* tetragonal P42/nmc Hf0.5Zr0.5O2 with La and P substituting 6.25% and 6.25% of the cations, respectively, zero stress, one Hf14Zr14La2P2O64 special quasirandom structure (SQS): r2SCAN+rVV10 (remark: the tetragonal cell is distorted, and is tetragonal only on average) average effective coordination number of P 4.0, average bond length of P 1.560 Å, average effective coordination number of O 2.9, average bond length of O 2.063 Å
* Ru(0001) with 1.0 Cl per nm² on its terrace, etch step *RuO2 + *Cl → RuO2Cl(g) (the Ru is an adatom, and takes Cl from the terrace), 1.01 nm² cell: r2SCAN+rVV10 (remark: not checked against measurements; a structure isn't fully relaxed) transition-state energy relative to the initial state of the path 1.09 eV, reverse barrier from the adsorbed products 0.10 eV
* N2 molecule at an interstitial site in amorphous InGaZnO with an In:Ga:Zn ratio of 2:3:1, averaged over sites bordering voids, Fermi level at the bottom of the conduction band, N2 gas as reference: hybrid DFT (HSE06) (remark: a learned potential made the glass; not checked against measurements; without dispersion) formation energy at charge 0 1.31 eV
* OH-terminated amorphous Al2O3 (7.2 OH nm⁻²), reaction PhSH → SPh* + H* (by S-H scission; PhSH = benzenethiol), surface cell area 1.11 nm²: optB88-vdW//r2SCAN+rVV10 (remark: not checked against measurements; one patch of a glass that a learned potential made; the slab has a lower form) reaction energy before product desorption, relative to the separated reactants -1.01 eV
* Ge(100)-(2×1):H with one H per dimer atom, etch step (*Ge)2(*GeH)GeH + CF2(g) → (*Ge)(*GeH)GeH-CF2-*Ge (CF2 inserting into the Ge-Ge back bond), cell area 1.28 nm²: r2SCAN+rVV10 outward dipole moment of the cell at the TS relative to the unreacted surface -0.03 e Å, Hirshfeld charge on the reacting C atom at the transition state 0.09 e, out-of-plane dipole change per cell with the reaction products still adsorbed (relative to the surface before reaction, positive outwards) -0.11 e Å
* 1T-Nb2CS2 in P-3m1, No. 164, r²SCAN geometry: r2SCAN + Boltzmann transport with a constant mean free path (remark: this method missed its lab check; without dispersion, so weakly bound layers or chains may lie too far apart; so anisotropic that a polycrystal's value can lie far from the mean; numerically unsure, as it hardly conducts in one direction) 295 K Hall concentration (unsigned, from the mean Hall coefficient) 1.41 ×10²² cm⁻³
* dissociation of Al(CH3CH(CH2)CH3)2(acac)* into Al(CH3CH(CH2)CH3)(acac)* and CH3CH(CH2)CH3* on Al/Rh-terminated RhAl(110), acac: acetylacetonate: rev-vdW-DF2 (remark: this method missed its lab check; only an estimate, as no saddle converged) reaction barrier measured from the adsorbed reactant 0.34 eV, energy of the activated complex relative to the reactant in the gas phase -1.46 eV
* gas-phase dissociative ionization e⁻ + SiMe3(SH) → SiMe3⁺ + SH + 2 e⁻: B2GP-PLYP-D3(BJ)//ωB97X-D3(BJ) (remark: not checked against measurements) minimum energy thermochemically required for the reaction at 0 K 10.15 eV
* free-standing ZrO2 slab (parent phase: polar orthorhombic Pca21, orientation: (001), cation layers: 6), polar c axis, 3 H2O adsorbed on each surface per 27 Å² cell, surfaces labeled by the as-cut polarization: r2SCAN+rVV10 (remark: not checked against measurements; the film left that phase as it relaxed, and what it became depends on the search) layer-averaged cation Bader charge (cation layer 1, numbered from the positive face of the polarisation) 2.70 e, layer-averaged cation Bader charge (cation layer 2, numbered from the positive face of the polarisation) 2.68 e, layer-averaged cation Bader charge (cation layer 3, numbered from the positive face of the polarisation) 2.68 e, layer-averaged cation Bader charge (cation layer 4, numbered from the positive face of the polarisation) 2.68 e, layer-averaged cation Bader charge (cation layer 5, numbered from the positive face of the polarisation) 2.68 e, layer-averaged cation Bader charge (cation layer 6, numbered from the positive face of the polarisation) 2.70 e
* Al on S's site in free-standing monolayer 2H-MoS2: hybrid DFT (HSE06) ground-state charge for electron chemical potential at midgap 0.00 e, upper limit of the stable charge-state range 1 e, lowest stable charge state -1 e
* trimolybdenum silicide in Pm-3n, No. 223, freestanding [100]-oriented nanowire, 0.55 nm in diameter,, modeled as a periodic Mo6Si2 cell of 8 atoms: PBEsol on rescaled r2SCAN geometries maximum atomic magnetic moment 0.50 μ_B, min. on-site moment μ_min (negative if antiparallel to μ_max) 0.00 μ_B, summed site magnetic moments Σm_i per 8-atom cell 1.18 μ_B
* free-standing (-111) slab of monoclinic (P21/c) HfO2 with 6 cation layers, 1 Hf of the second cation layer replaced by Be, with 1 O vacancy, per 44 Å² cell, no adsorbates: r2SCAN+rVV10 (remark: this method missed its lab check) segregation energy from the film's middle (negative if favorable) -0.466 eV per Be
* tantalum arsenide in I4_1md, No. 109, freestanding 1.21 nm (100) film, 7-atomic-layer-thick film: DFT (r2SCAN) (remark: this method missed its lab check on elements' work functions; magnetic here, unlike the bulk, perhaps spuriously) work function Φ 4.77 eV
* the gas-phase ion-pair formation e⁻ + RuOBr → RuO⁺ + Br⁻ + e⁻: B2GP-PLYP-D3(BJ)//ωB97X-D3(BJ) (remark: not checked against measurements; a ground state's spin is unsure) minimum energy thermochemically required for the reaction at 0 K 8.31 eV
* gaseous Sb(OMe)3, name: trimethoxoantimony: r2SCAN-D4//ωB97X-D3(BJ) (remark: not checked against measurements) VIE 9.11 eV, adiabatic IP 8.84 eV, AEA 0.37 eV, vertical electron detachment energy of the anion 1.93 eV
* gaseous InF(C2H5)2: rev-vdW-DF2//r2SCAN+rVV10 (remark: only r2SCAN+rVV10 has a lab check's verdict) ΔE for 2 monomers → dimer, per dimer -1.78 eV
* gaseous P(NCO)3⁺, doublet, cation of: tris(isocyanato)phosphine: ωB97X-D3(BJ) Hirshfeld charge of the phosphorus atom 0.62 e, Hirshfeld charge on each isocyanato ligand 0.13 e, integrated spin density on the P atom (Hirshfeld partitioning) 0.55, Hirshfeld spin population on each isocyanato ligand 0.15
* BHI* → BH* + I* on Mo(110): optB88-vdW//rev-vdW-DF2 (remark: not checked against measurements) reaction energy with each species adsorbed separately -1.02 eV
* wurtzite-type GaN substituted with beryllium on 6.25% of the cation sites and compensating nitrogen vacancies on 2.08% of the nitrogen sites, zero pressure, one Ga45Be3N47 SQS, single-domain state: hybrid DFT (HSE06) (remark: the same calculation in r2SCAN+rVV10 missed its lab check) piezo coefficient d33 2.6 pm/V, piezo coefficient d31 -1.3 pm/V, piezo coefficient d15 -2.8 pm/V, d33,f piezo coefficient of a clamped thin film (c-axis direction) 2.00 pm/V
* Cu2O(100) model of the Cu native oxide, with 5.6 bridging OH sites per nm², reaction O-H* + Hf(NMe2)4 → O-Hf(NMe2)3* + HNMe2 (Hf(NMe2)4 = tetrakis(dimethylamido)hafnium) at a full inhibitor layer of aniline (bound by aniline + OH* → C6H6N* + H2O; 4.2 per nm²), 1.43 nm² supercell, gas pressure 10 Pa: transition-state theory on optB88-vdW//r2SCAN+rVV10 (remark: not checked against measurements; from a constrained structure, not a true saddle; with estimated vibrations) log10(k/s⁻¹) from the adsorbed state at 250 °C -35.8
* amorphous phase of InGaZnO4 (270 K/ps quench), O atom (bonded to 1 In, 1 Ga and 1 Zn; 2.95 Å from the defect) at interstitial H (charge -1; as H on metal; nearest metals In at 1.7 Å, Zn at 3.0 Å, Ga at 3.2 Å, Zn at 3.4 Å and Zn at 3.5 Å): LAK on r2SCAN geometries (remark: such values missed their lab check; a learned potential made the glass; usually not the lowest form at this charge) electric quadrupole coupling constant C_Q of the O-17 nucleus 3.25 MHz
* H-covered 2×2 In0.5Ga0.5P(001) surface, reaction InCH3(g) + H* → InH(CH3)* (insertion in a surface bond) at a surface P atom, one H atom per surface dimer, 1.28 nm² supercell: r2SCAN+rVV10 (remark: one random arrangement of the alloy) TS distance between the In and P atoms that become bonded 3.34 Å, TS distance between the In and H atoms that become bonded 1.88 Å, R(P-H) in the transition-state geometry, bond broken 1.80 Å, lower bound on the imaginary frequency of the transition state 336 cm-1
* Ce-substituted Pca2₁ ZrO2, 6.25% of cation sites, (001) layer under equibiaxial strain of -1%, one Zr30Ce2O64 special quasi-random cell, domain-wall-free switching with interchange of spacer and polar sublayers: DFT-PBEsol (remark: the same calculation in r2SCAN+rVV10 missed its lab check; real films switch at far lower fields) ideal coercive field from the steepest point of the switching energy profile, forward 8.2 MV/cm, intrinsic coercive field from the maximum slope of the switching path, backward 8.2 MV/cm
* (101)-oriented α-cristobalite SiO2 with a single-silanol surface concentration of 4.9 × 10¹⁴ cm⁻², C atom (in C12H15HfO; bonded to 3 H and C; one of 2 alike) of the adsorbed product of the step O-Hf(MeCp)2(OMe)* + H2O → O-Hf(MeCp)2(OH)* + MeOH (earlier: Hf(MeCp)2Me(OMe) binds at O-H and loses Me as CH4), coverage = 0.61/nm2: r2SCAN ΔSCF on r2SCAN+rVV10 geometries (remark: not checked against measurements; the product may have lower forms) core-level C 1s binding-energy shift (relative to C bonded to 3 H and C in gaseous Hf(MeCp)2Me(OMe)) 0.23 eV, initial-state part of the C 1s shift (relative to C bonded to 3 H and C in gaseous Hf(MeCp)2Me(OMe)) 0.75 eV, final-state (screening) part of the C 1s shift (relative to C bonded to 3 H and C in gaseous Hf(MeCp)2Me(OMe)) -0.52 eV